the reaction CH3CH2I* → CH2CH2I* + H* on Ru(0001) precovered with 9.8 O per nm² (1.02 nm² cell) was studied in harmonic transition-state theory on optB88-vdW//rev-vdW-DF2 (remark: the same calculation in rev-vdW-DF2 missed its lab check on clean surfaces' barriers; the barrier may be too high, as the path starts above the reactants' lowest state), where its base-10 logarithm of the forward reaction rate constant in s⁻¹ at 200 °C equals -1.4, its base-10 logarithm of the forward reaction rate constant in s⁻¹ at 300 °C equals 0.9, its base-10 logarithm of the forward reaction rate constant in s⁻¹ at 400 °C equals 2.6 and its lg(k_rev/s⁻¹) at 300 °C, site-normalised, unit coverages equals 8.6.
BHCl* dissociation to BCl* + H* at the (100) surface of rhodium was studied in harmonic transition-state theory on RPBE//rev-vdW-DF2 (remark: the saddle is mainly another motion than the bond's breaking), where its base-10 logarithm of the forward reaction rate constant in s⁻¹ at 200 °C equals 11.8, its base-10 logarithm of the forward reaction rate constant in s⁻¹ at 300 °C equals 12.0, its base-10 logarithm of the forward reaction rate constant in s⁻¹ at 400 °C equals 12.2 and its lg(k_rev/s⁻¹) at 300 °C, site-normalised, unit coverages equals 1.5.
Within harmonic transition-state theory on rev-vdW-DF2, the reaction SiH2Cl2* → SiHCl2* + H* on Si-terminated MnP-type RhSi(011) (axes b < a < c) precovered with 4.4 PF3 per nm² (surface cell area 1.58 nm²) (remark: this method missed its lab check on clean surfaces' barriers) is found to have a base-10 logarithm of the forward reaction rate constant in s⁻¹ at 200 °C of 6.4, a base-10 logarithm of the forward reaction rate constant in s⁻¹ at 300 °C of 7.1, a base-10 logarithm of the forward reaction rate constant in s⁻¹ at 400 °C of 7.7, a lg(k_rev/s⁻¹) at 300 °C, site-normalised, unit coverages of 8.0 and a log10(sr) at 300 °C, with sr the reactive sticking coefficient without blocking by the layer of -6.3.
(CH₃)₂NNH₂(ads) → CH₃N(CH₂)NH₂(ads) + H(ads) on Ir(111) at a Cl precoverage of 7.8 nm⁻² (surface cell area 1.03 nm²) was studied in harmonic transition-state theory on rev-vdW-DF2 (remark: this method missed its lab check on clean surfaces' barriers; the search may have missed a lower arrangement of the layer; may be too fast, as any rise to the separated fragments isn't counted), where its base-10 logarithm of the forward reaction rate constant in s⁻¹ at 200 °C equals 5.3, its base-10 logarithm of the forward reaction rate constant in s⁻¹ at 300 °C equals 6.6 and its base-10 logarithm of the forward reaction rate constant in s⁻¹ at 400 °C equals 7.6.
the reaction Ni(CH2CHCH2)(Cp)* → Ni(cyclo[CCHCHCHCH])(CH2CHCH2)* + H* on Al/Ni-terminated NiAl(110) precovered with 10.7 H per nm² (surface cell area 0.94 nm²) was studied in harmonic transition-state theory on optB88-vdW//rev-vdW-DF2 (remark: the same calculation in rev-vdW-DF2 missed its lab check on clean surfaces' barriers; may be too fast, as any rise to the separated fragments isn't counted), where its base-10 logarithm of the forward reaction rate constant in s⁻¹ at 200 °C equals 1.6, its base-10 logarithm of the forward reaction rate constant in s⁻¹ at 300 °C equals 3.4, its base-10 logarithm of the forward reaction rate constant in s⁻¹ at 400 °C equals 4.6 and its log10(sr) at 300 °C, with sr the reactive sticking coefficient without blocking by the layer equals -7.9.
Si₃H₈* dissociating to SiH₃SiH₂SiH₂* + H* on Ni/Si-terminated NiSi(111) at 1.3 iPr-amd/nm² (1.54 nm² cell, iPr-amd: N,N'-diisopropylacetamidinate) was studied in harmonic transition-state theory on RPBE//rev-vdW-DF2 (remark: an adsorbed state may be short-lived; only a state on top of the layer, and a chemisorbed one may have been missed; it may split as it lands; getting through the layer probably has a higher barrier; the reactant is unbound in this method, so this means little), where its base-10 logarithm of the forward reaction rate constant in s⁻¹ at 200 °C equals 5.1, its base-10 logarithm of the forward reaction rate constant in s⁻¹ at 300 °C equals 6.2 and its base-10 logarithm of the forward reaction rate constant in s⁻¹ at 400 °C equals 7.0.
Al(CH₃)₂F* → Al(CH₃)F* + CH₃* on Pt(111) was studied in harmonic transition-state theory on rev-vdW-DF2 (remark: this method missed its lab check on barriers; a bond is so stretched that an adsorbate may be little more than its pieces; further bonds break past the saddle), where its base-10 logarithm of the forward reaction rate constant in s⁻¹ at 200 °C equals 11.9, its base-10 logarithm of the forward reaction rate constant in s⁻¹ at 300 °C equals 12.0, its base-10 logarithm of the forward reaction rate constant in s⁻¹ at 400 °C equals 12.1 and its lg(k_rev/s⁻¹) at 300 °C, site-normalised, unit coverages equals 7.2.
Within harmonic transition-state theory on optB88-vdW//rev-vdW-DF2, SiH₂Cl* dissociation to SiHCl* and H* on C54-phase TiSi₂(131) with mixed Si/Ti termination (indexed with a < b < c) (remark: the same calculation in rev-vdW-DF2 missed its lab check on barriers) is found to have a base-10 logarithm of the forward reaction rate constant in s⁻¹ at 200 °C of 9.9, a base-10 logarithm of the forward reaction rate constant in s⁻¹ at 300 °C of 10.5, a base-10 logarithm of the forward reaction rate constant in s⁻¹ at 400 °C of 10.9 and a lg(k_rev/s⁻¹) at 300 °C, site-normalised, unit coverages of 7.8.
cyclo[CH₂CH₂CH₂CH₂CHCH]* → cyclo[CH₂CH₂CH₂CHCHCH]* + H* on Al/Ru-terminated RuAl(110) was studied in harmonic transition-state theory on r2SCAN+rVV10//rev-vdW-DF2 (remark: the same calculation in rev-vdW-DF2 missed its lab check on barriers; the slab's lower magnetic state isn't used), where its base-10 logarithm of the forward reaction rate constant in s⁻¹ at 200 °C equals 12.9, its base-10 logarithm of the forward reaction rate constant in s⁻¹ at 300 °C equals 12.9, its base-10 logarithm of the forward reaction rate constant in s⁻¹ at 400 °C equals 12.8, its lg(k_rev/s⁻¹) at 300 °C, site-normalised, unit coverages equals 6.6 and its log10 of the reaction probability per gas-surface collision at 300 °C equals 0.0.
Within harmonic transition-state theory on rev-vdW-DF2, CH₃OH* → CH₃* + OH* on the Mo(321) surface with 1.2 PhEt nm⁻² preadsorbed (1.67 nm² cell, PhEt: ethylbenzene) (remark: this method missed its lab check on clean surfaces' barriers) is found to have a base-10 logarithm of the forward reaction rate constant in s⁻¹ at 200 °C of 5.5, a base-10 logarithm of the forward reaction rate constant in s⁻¹ at 300 °C of 6.8, a base-10 logarithm of the forward reaction rate constant in s⁻¹ at 400 °C of 7.7 and a lg(k_rev/s⁻¹) at 300 °C, site-normalised, unit coverages of -14.9.
Within harmonic transition-state theory on r2SCAN+rVV10//rev-vdW-DF2, the elementary step CH₃CH₂CH₂CH₃* → CH₃CH₂CH₂CH₂* + H* on the Al/Cu-terminated θ-CuAl₂(101) surface (remark: the same calculation in rev-vdW-DF2 missed its lab check on barriers) is found to have a base-10 logarithm of the forward reaction rate constant in s⁻¹ at 200 °C of -2.5, a base-10 logarithm of the forward reaction rate constant in s⁻¹ at 300 °C of 0.0, a base-10 logarithm of the forward reaction rate constant in s⁻¹ at 400 °C of 1.7, a lg(k_rev/s⁻¹) at 300 °C, site-normalised, unit coverages of -0.4 and a log10 of the reaction probability per gas-surface collision at 300 °C of -12.6.
splitting of chemisorbed Co(PF₃) into a cobalt adatom and adsorbed PF₃ on CoSi₂(110) with a mixed cobalt/silicon termination was studied in harmonic transition-state theory on optB88-vdW//rev-vdW-DF2 (remark: the same calculation in rev-vdW-DF2 missed its lab check on barriers), where its base-10 logarithm of the forward reaction rate constant in s⁻¹ at 200 °C equals 3.8, its base-10 logarithm of the forward reaction rate constant in s⁻¹ at 300 °C equals 5.4, its base-10 logarithm of the forward reaction rate constant in s⁻¹ at 400 °C equals 6.4 and its lg(k_rev/s⁻¹) at 300 °C, site-normalised, unit coverages equals 3.4.
Within harmonic transition-state theory on r2SCAN+rVV10//rev-vdW-DF2, H loss from SiH₃CH₃* to give SiH₂CH₃* and H* on the Si-terminated (10-12) facet of NbSi₂ already carrying 9.1 Cl adatoms per nm² (surface cell area 1.53 nm²) (remark: the same calculation in rev-vdW-DF2 missed its lab check on clean surfaces' barriers; the surface itself rearranges; an adsorbed state may be short-lived; the layer has a lower arrangement that the search missed; the layer rearranges into a higher form than its reference, and a lower one may exist; the search may have missed a lower arrangement of the layer; may include a further rebuilding of the surface; the barrier may be far too high, as the top wasn't joined to the reactant; getting through the layer probably has a higher barrier; no saddle, as the path falls straight to the products) is found to have a base-10 logarithm of the forward reaction rate constant in s⁻¹ at 200 °C of 5.9, a base-10 logarithm of the forward reaction rate constant in s⁻¹ at 300 °C of 6.7 and a base-10 logarithm of the forward reaction rate constant in s⁻¹ at 400 °C of 7.3.
Within harmonic transition-state theory on RPBE//rev-vdW-DF2, the reaction MoH2(Cp)* → MoH(Cp)* + H* on Mo/Si-terminated tetragonal MoSi2(110) is found to have a base-10 logarithm of the forward reaction rate constant in s⁻¹ at 200 °C of 9.7, a base-10 logarithm of the forward reaction rate constant in s⁻¹ at 300 °C of 10.3, a base-10 logarithm of the forward reaction rate constant in s⁻¹ at 400 °C of 10.8 and a lg(k_rev/s⁻¹) at 300 °C, site-normalised, unit coverages of 8.3.
Within harmonic transition-state theory on RPBE//rev-vdW-DF2, the reaction C2H2* → CHC* + H* on Al/Ir-terminated IrAl(110) precovered with 15.6 Al per nm² (1.02 nm² cell) is found to have a base-10 logarithm of the forward reaction rate constant in s⁻¹ at 200 °C of -4.4, a base-10 logarithm of the forward reaction rate constant in s⁻¹ at 300 °C of -1.3, a base-10 logarithm of the forward reaction rate constant in s⁻¹ at 400 °C of 0.9, a lg(k_rev/s⁻¹) at 300 °C, site-normalised, unit coverages of 6.2 and a log10 of the reaction probability per gas-surface collision at 300 °C of -6.4.
the reaction cyclo[C(CH3)(SiH)CHCHCHCH]* → (MeCp)* + SiH* on Si-terminated HfSi(210) (axes b < c < a) was studied in harmonic transition-state theory on r2SCAN+rVV10//rev-vdW-DF2 (remark: the same calculation in rev-vdW-DF2 missed its lab check on barriers), where its base-10 logarithm of the forward reaction rate constant in s⁻¹ at 200 °C equals 6.5, its base-10 logarithm of the forward reaction rate constant in s⁻¹ at 300 °C equals 7.7, its base-10 logarithm of the forward reaction rate constant in s⁻¹ at 400 °C equals 8.5 and its lg(k_rev/s⁻¹) at 300 °C, site-normalised, unit coverages equals 3.4.
splitting of chemisorbed CH₃N(CH₂)CH₃ into adsorbed CH₃N(CH₂)CH₂ and a hydrogen adatom on Al-terminated Ni₂Al₃(10-11) was studied in harmonic transition-state theory on optB88-vdW//rev-vdW-DF2 (remark: the same calculation in rev-vdW-DF2 missed its lab check on barriers), where its base-10 logarithm of the forward reaction rate constant in s⁻¹ at 200 °C equals -0.6, its base-10 logarithm of the forward reaction rate constant in s⁻¹ at 300 °C equals 1.8, its base-10 logarithm of the forward reaction rate constant in s⁻¹ at 400 °C equals 3.4 and its lg(k_rev/s⁻¹) at 300 °C, site-normalised, unit coverages equals -3.7.
Within harmonic transition-state theory on optB88-vdW//rev-vdW-DF2, the reaction Si3H8* → SiH3SiH2* + SiH3* on Si/Ti-terminated Ti5Si3(0001) (remark: the same calculation in rev-vdW-DF2 missed its lab check on barriers; the program warned about an electronic state; it probably has a faster way to split; no saddle, as the path falls straight to the products) is found to have a base-10 logarithm of the forward reaction rate constant in s⁻¹ at 200 °C of 11.7, a base-10 logarithm of the forward reaction rate constant in s⁻¹ at 300 °C of 11.7, a base-10 logarithm of the forward reaction rate constant in s⁻¹ at 400 °C of 11.7, a lg(k_rev/s⁻¹) at 300 °C, site-normalised, unit coverages of -4.3 and a log10 of the reaction probability per gas-surface collision at 300 °C of 0.0.
Within harmonic transition-state theory on RPBE//rev-vdW-DF2, MeCp–SiH₃ bond breaking, cyclo[C(CH₃)(SiH₃)CHCHCHCH]* → (MeCp)* + SiH₃*, on Si-terminated ZrSi₂ (021) (lattice parameters c < a < b) (remark: the reactant is unbound in this method, so this means little) is found to have a base-10 logarithm of the forward reaction rate constant in s⁻¹ at 200 °C of 6.8, a base-10 logarithm of the forward reaction rate constant in s⁻¹ at 300 °C of 8.0 and a base-10 logarithm of the forward reaction rate constant in s⁻¹ at 400 °C of 8.8.
adsorbed CH₃N(CH₂)CH₂ → adsorbed CH₂N(CH₂)CH₂ + adsorbed H on η2-CuAl(001) with Al/Cu termination, lattice axes labelled so that b < c < a was studied in harmonic transition-state theory on rev-vdW-DF2 (remark: this method missed its lab check on barriers), where its base-10 logarithm of the forward reaction rate constant in s⁻¹ at 200 °C equals 0.0, its base-10 logarithm of the forward reaction rate constant in s⁻¹ at 300 °C equals 2.3, its base-10 logarithm of the forward reaction rate constant in s⁻¹ at 400 °C equals 4.0 and its lg(k_rev/s⁻¹) at 300 °C, site-normalised, unit coverages equals 7.0.
Within harmonic transition-state theory on optB88-vdW//rev-vdW-DF2, Si₂H₆* → SiH₃SiH₂* + H* on CsCl-type RuSi(110), Ru/Si termination, 3.1 PF₃ per nm² precoverage (surface cell area 0.97 nm²) (remark: the same calculation in rev-vdW-DF2 missed its lab check on clean surfaces' barriers; an adsorbate has partly split; it may split as it lands) is found to have a base-10 logarithm of the forward reaction rate constant in s⁻¹ at 200 °C of 4.8, a base-10 logarithm of the forward reaction rate constant in s⁻¹ at 300 °C of 6.2 and a base-10 logarithm of the forward reaction rate constant in s⁻¹ at 400 °C of 7.3.
Within harmonic transition-state theory on optB88-vdW//rev-vdW-DF2, the reaction Hf(CH3O)(MeCp)2(NH3)* → Hf(CH3OH)(MeCp)2(NH2)* on Hf/N-terminated HfN(100) (remark: the same calculation in rev-vdW-DF2 missed its lab check on barriers; the path's real top is probably higher; only an estimate, as no saddle converged) is found to have a base-10 logarithm of the forward reaction rate constant in s⁻¹ at 200 °C of 1.1, a base-10 logarithm of the forward reaction rate constant in s⁻¹ at 300 °C of 2.9, a base-10 logarithm of the forward reaction rate constant in s⁻¹ at 400 °C of 4.2 and a lg(k_rev/s⁻¹) at 300 °C of 7.6.
Within harmonic transition-state theory on r2SCAN+rVV10//rev-vdW-DF2, the surface reaction NH₃* → NH₂* + H* on aluminum-terminated D023-ZrAl₃(110) (remark: the same calculation in rev-vdW-DF2 missed its lab check on barriers) is found to have a base-10 logarithm of the forward reaction rate constant in s⁻¹ at 200 °C of 2.4, a base-10 logarithm of the forward reaction rate constant in s⁻¹ at 300 °C of 4.2, a base-10 logarithm of the forward reaction rate constant in s⁻¹ at 400 °C of 5.4, a lg(k_rev/s⁻¹) at 300 °C, site-normalised, unit coverages of -3.8 and a log10 of the reaction probability per gas-surface collision at 300 °C of -2.5.
Within harmonic transition-state theory on r2SCAN+rVV10//rev-vdW-DF2, the dissociation CH₃* → CH₂* + H* on the mixed Co/Si-terminated CoSi(100) surface precovered with 6.8 CH₃ per nm² (surface cell area 1.17 nm²) (remark: the same calculation in rev-vdW-DF2 missed its lab check on clean surfaces' barriers; the layer rearranges into a higher form than its reference, and a lower one may exist; the slab's lower magnetic state isn't used) is found to have a base-10 logarithm of the forward reaction rate constant in s⁻¹ at 200 °C of 9.0, a base-10 logarithm of the forward reaction rate constant in s⁻¹ at 300 °C of 9.7, a base-10 logarithm of the forward reaction rate constant in s⁻¹ at 400 °C of 10.2 and a lg(k_rev/s⁻¹) at 300 °C, site-normalised, unit coverages of 11.6.